When DEZ/IrO₂(110) (clean surface) (coverage 0.83 per nm², reacted: split into ZnC2H5 (on Ir and O) and C2H5 (on Ir), 1 Zn-C bond opened) is calculated with rev-vdW-DF2 (remark: the same calculation in r2SCAN+rVV10 missed its lab check; the thin slab distorts; other products may be lower), the energy change on reactive adsorption of the gas-phase molecule (negative if exothermic) is -3.51 eV.
We ran r2SCAN+rVV10 on r2SCAN geometries on one impact of a neutral 25 eV Kr atom on monolayer of MoS2 (incident along the normal, on a line that passes 1.44 Å from S at the top and 1.89 Å from S at the top, slab at 0 K, at the moment of the greatest force on the projectile) (remark: not checked against measurements; one trajectory, not a mean) and found that its E_pot − E_pot(slab at rest, projectile at ∞) is 9.67 eV.